DFT results

Task: estimate the r2SCAN meta-GGA result for diffusion of interstitial Br in trimolybdenum silicide (space group Pm-3n) (at the top of the highest barrier on the 3D diffusion pathway, 3 Mo and 2 Si neighboring Br).
Answer: closest Br-Mo contact 2.30 angstrom, closest Br-Si contact 2.49 angstrom, distance from Br to the nearest ideal Mo lattice site 1.73 angstrom and jump length of Br 1.44 angstrom